First-principles data

Task: estimate the HSE result for interstitial Ni in WO3 (P21/c) (remark: a lower state may be missing; not converged with the cell's size; less sure for a partly filled d or f shell; the host's gap is unsure; a less sure level; this method missed its lab check).
Answer: (2+/0) thermodynamic transition level above the valence band edge 2.52 eV and (2+/0) thermodynamic transition level below the conduction band edge 0.65 eV

Q: What does r²SCAN give for niobium interstitial in amorphous InGaZnO₄ (total charge +5, E_F halfway between the band edges, sample mean over cells with the metal at each cell's lowest-energy site) (remark: not checked against measurements; a learned potential made the glass)?
A: The heat of solution relative to bulk Nb is -6.51 eV and the solution energy with a gas-phase Nb atom as reference is -12.93 eV.

Q: What does HSE give for a Cuᵢ center in zinc-blende Si₀.₅Ge₀.₅ (F4̄3m) (ordered alloy, total magnetic moment 0 μB for q = +1 and 1 μB for q = 0) (remark: such values missed their lab check)?
A: The 0 K emission peak width (FWHM) for capture of a CBM electron by the +1 charge state is 0.05 eV and the free-to-bound emission linewidth at 0 K (hole capture in charge state 0) is 0.05 eV.

Task: estimate the ωB97M-V//ωB97X-D3(BJ) result for the gas-phase dissociation ZrCp(NMe2)⁺ (rearranged) → ZrCp + NMe2⁺ (rearranged) (remark: not checked against measurements; a ground state's spin is unsure).
Answer: dissociation energy at 0 K 4.40 eV

Task: estimate the HISS + one-dimensional multiphonon theory with HSE06 coupling result for a vanadium-for-La substitution in hexagonal lanthanum oxide (P3̄m1) (total magnetic moment 2 μB for q = 0 and 3 μB for q = -1) (remark: one vibration describes it poorly; from an extrapolated curve; other routes probably dominate; such values missed their lab check badly, and real capture can be far faster).
Answer: direct multiphonon-emission cross section for conduction-band electron capture at 300 K, q = 0 1.8e-18 cm²

Q: What does HSE give for Sn_Ga-V_In in IGZO (P2/m) (with an ordered cation distribution, In sublattice site surrounded by 6 O at 2.19 Å on average, net spin moment 2 μB when the charge is +2 and 1 μB when it is +1) (remark: the same atoms are lower as another defect)?
A: The (2+/+) thermodynamic transition level above the valence band edge is 0.61 eV and the (2+/+) thermodynamic transition level below the conduction band edge is 2.41 eV.

Task: estimate the rev-vdW-DF2//r²SCAN+rVV10 result for initially bare wurtzite ZnO(10-10), after replacing 3.0 O per nm² by 2 Br each (1.34 nm² cell) (remark: a rebuilt layer, which a real surface needn't reach).
Answer: shift of the vacuum level from the unmodified surface, relative to the potential deep in the slab 0.29 eV

Task: estimate the HSE06 on r²SCAN+rVV10 geometries result for Mg/Si co-doped rocksalt Al₀.₇₅Sc₀.₂₅N with 2.08% Mg and 2.08% Si on the cation sites (stress-free, Al₃₄Sc₁₂SiMgN₄₈ SQS supercell, one configuration) (remark: this method missed its lab check).
Answer: calculated band gap E_g (counting any defect levels) 3.01 eV